Computed values

V_O+H complex in a-InZnO with In:Zn = 1:1 by DD-PBE0 (remark: a learned potential made the glass; not checked against measurements; leaves out sites that trap nothing; some of its traps are shallow in r2SCAN, and may ionise in a larger cell) -> standard deviation over sites of the transition level (+1/-1) 0.36 eV, standard deviation over sites of the transition level (+1/-1, after any downhill hop at each charge) 0.25 eV
hydrogen interstitial defect in a-In-Zn-O, In/Zn = 1/5 by HSE06 (relaxed in HSE06) (remark: a learned potential made the glass; not checked against measurements; the RPA puts such levels lower in energy; some of its traps are shallow in r2SCAN, and may ionise in a larger cell) -> standard deviation over sites of the transition level (+1/-1) 0.22 eV, standard deviation over sites of the transition level (+1/-1, after any downhill hop at each charge) 0.26 eV
interstitial O in amorphous InGaZnO4 of low density (5.53 g/cm³) by DFT-HSE06 (remark: a learned potential made the glass; not checked against measurements, and a related check on crystals missed) -> standard deviation over sites of the transition level (0/-2) 0.26 eV, standard deviation over sites of the transition level above valence band (0/-2) 0.32 eV
interstitial H in a non-crystalline In-Ga-Zn mixed oxide (In:Ga:Zn = 4:2:3 by moles of metal) by DD-PBE0 (remark: a learned potential made the glass; not checked against measurements; some of its traps are shallow in r2SCAN, and may ionise in a larger cell) -> standard deviation over sites of the transition level (+1/-1) 0.22 eV, standard deviation over sites of the transition level (+1/-1, after any downhill hop at each charge) 0.21 eV
amorphous indium gallium oxide (1:2 In:Ga) with one O replaced by F by HSE06 (relaxed in HSE06) (remark: a learned potential made the glass; not checked against measurements; some sites trap no further electrons; some of its traps are shallow in r2SCAN, and may ionise in a larger cell) -> standard deviation over sites of the transition level (+1/-1) 0.32 eV
an O vacancy holding two H in amorphous In-Ga-Zn oxide (In:Ga:Zn = 1:3:6) by HISS (remark: a learned potential made the glass; not checked against measurements) -> standard deviation over sites of the transition level (+2/0) 0.16 eV, standard deviation over sites of the transition level (+2/0, after any downhill hop at each charge) 0.16 eV
O vacancy with two H inside, in amorphous InGaZnO (cation ratio In:Ga:Zn = 1:1:2) by HISS (remark: a learned potential made the glass; not checked against measurements) -> standard deviation over sites of the transition level (+2/0) 0.28 eV, standard deviation over sites of the transition level (+2/0, after any downhill hop at each charge) 0.30 eV
O vacancy with two H inside, in amorphous InGaZnO (cation ratio In:Ga:Zn = 5:1:6) by DD-PBE0 (remark: a learned potential made the glass; not checked against measurements; some of its traps are shallow in r2SCAN, and may ionise in a larger cell) -> standard deviation over sites of the transition level (+2/0) 0.24 eV, standard deviation over sites of the transition level (+2/0, after any downhill hop at each charge) 0.30 eV
hydrogen interstitial defect in a-Ga-Zn-O, Ga/Zn = 1/2 by HSE06 (relaxed in HSE06) (remark: a learned potential made the glass; not checked against measurements; the RPA puts such levels lower in energy) -> standard deviation over sites of the transition level (+1/-1, counting only the hydride at -1) 0.16 eV
interstitial O in a non-crystalline In-Ga-Zn mixed oxide (In:Ga:Zn = 3:1:1 by moles of metal) by HSE06 (relaxed in HSE06) (remark: a learned potential made the glass; not checked against measurements, and a related check on crystals missed) -> standard deviation over sites of the transition level (0/-2) 0.25 eV, standard deviation over sites of the transition level (0/-1) 0.35 eV, standard deviation over sites of the transition level (-1/-2) 0.28 eV, standard deviation over sites of the transition level above valence band (0/-2) 0.23 eV, standard deviation over sites of the transition level above valence band (0/-1) 0.35 eV, standard deviation over sites of the transition level above valence band (-1/-2) 0.25 eV
an O vacancy holding two H in amorphous In2O3 by DFT-r2SCAN (remark: a learned potential made the glass; not checked against measurements; the RPA puts such levels lower in energy) -> standard deviation over sites of the transition level (+2/0) 0.25 eV, standard deviation over sites of the transition level (+2/0, after any downhill hop at each charge) 0.21 eV
interstitial H in amorphous In-Ga-Zn oxide (In:Ga:Zn = 2:1:2) by HISS (remark: a learned potential made the glass; not checked against measurements) -> standard deviation over sites of the transition level (+1/-1, counting only the hydride at -1) 0.21 eV
V_O defect in amorphous In-Ga oxide, In/Ga = 3/1 by HSE06 (relaxed in HSE06) (remark: a learned potential made the glass; not checked against measurements; the RPA puts such levels lower in energy; leaves out sites that trap nothing; some of its traps are shallow in r2SCAN, and may ionise in a larger cell) -> standard deviation over sites of the transition level (+2/0) 0.32 eV, standard deviation over sites of the transition level (+2/0, after any downhill hop at each charge) 0.35 eV, standard deviation over sites of the transition level (+2/0, with both charges kept at one site) 0.28 eV
nitrogen incorporated in place of oxygen in an amorphous oxide of In, Ga and Zn in the atomic ratio 2:3:1 by DFT-r2SCAN (remark: a learned potential made the glass; not checked against measurements, and a related check on crystals missed) -> standard deviation over sites of the transition level (+1/-1) 0.25 eV, standard deviation over sites of the transition level above valence band (+1/-1) 0.24 eV
V_O defect in amorphous In-Zn oxide, In/Zn = 1/2 by DFT-HSE06 (remark: a learned potential made the glass; not checked against measurements; the RPA puts such levels lower in energy; leaves out sites that trap nothing; some of its traps are shallow in r2SCAN, and may ionise in a larger cell) -> standard deviation over sites of the transition level (+2/0) 0.36 eV, standard deviation over sites of the transition level (+2/0, after any downhill hop at each charge) 0.30 eV, standard deviation over sites of the transition level (+2/0, with both charges kept at one site) 0.44 eV
amorphous indium zinc oxide (2:1 In:Zn) with one O replaced by N by DD-PBE0 (remark: a learned potential made the glass; not checked against measurements, and a related check on crystals missed) -> standard deviation over sites of the transition level (+1/-1) 0.26 eV, standard deviation over sites of the transition level above valence band (+1/-1) 0.24 eV
N on O's site in amorphous In-Ga-Zn oxide (In:Ga:Zn = 10:1:1) by DFT-r2SCAN (remark: a learned potential made the glass; not checked against measurements, and a related check on crystals missed) -> standard deviation over sites of the transition level (+1/-1) 0.28 eV, standard deviation over sites of the transition level above valence band (+1/-1) 0.29 eV
amorphous gallium zinc oxide (1:5 Ga:Zn) with one O replaced by Cl by HISS (remark: a learned potential made the glass; not checked against measurements; some of its traps are shallow in r2SCAN, and may ionise in a larger cell) -> standard deviation over sites of the transition level (+1/-1) 0.47 eV
nitrogen incorporated in place of oxygen in an amorphous oxide of In, Ga and Zn in the atomic ratio 2:2:1 by DFT-r2SCAN (remark: a learned potential made the glass; not checked against measurements, and a related check on crystals missed; a single hole may be bound too weakly) -> standard deviation over sites of the transition level (+1/0) 0.35 eV, standard deviation over sites of the transition level (0/-1) 0.34 eV, standard deviation over sites of the transition level above valence band (+1/0) 0.37 eV, standard deviation over sites of the transition level above valence band (0/-1) 0.37 eV
interstitial H in a non-crystalline In-Ga-Zn mixed oxide (In:Ga:Zn = 3:2:1 by moles of metal) by HSE06 (relaxed in HSE06) (remark: a learned potential made the glass; not checked against measurements; the RPA puts such levels lower in energy) -> standard deviation over sites of the transition level (+1/-1, counting only the hydride at -1) 0.16 eV
V_O+H complex in a-InZnO with In:Zn = 5:1 by HISS (remark: a learned potential made the glass; not checked against measurements; leaves out sites that trap nothing; some of its traps are shallow in r2SCAN, and may ionise in a larger cell) -> standard deviation over sites of the transition level (+1/-1) 0.33 eV, standard deviation over sites of the transition level (+1/-1, after any downhill hop at each charge) 0.26 eV
interstitial H in a non-crystalline In-Ga-Zn mixed oxide (In:Ga:Zn = 1:1:4 by moles of metal) by DD-PBE0 (remark: a learned potential made the glass; not checked against measurements; some of its traps are shallow in r2SCAN, and may ionise in a larger cell) -> standard deviation over sites of the transition level (+1/-1) 0.22 eV, standard deviation over sites of the transition level (+1/-1, after any downhill hop at each charge) 0.24 eV
substitutional fluorine impurity (F_O) in amorphous Ga2O3 by DFT-r2SCAN (remark: a learned potential made the glass; not checked against measurements) -> standard deviation over sites of the transition level (+1/-1) 0.20 eV
interstitial H in amorphous In-Ga-Zn oxide (In:Ga:Zn = 1:3:2) by DFT-HSE06 (remark: a learned potential made the glass; not checked against measurements; the RPA puts such levels lower in energy; some of its traps are shallow in r2SCAN, and may ionise in a larger cell) -> standard deviation over sites of the transition level (+1/-1) 0.17 eV, standard deviation over sites of the transition level (+1/-1, after any downhill hop at each charge) 0.16 eV